According to vdW-DF-cx, Ti2VNi (P4/mmm) has an atomic volume of 13.8 Å³ per atom.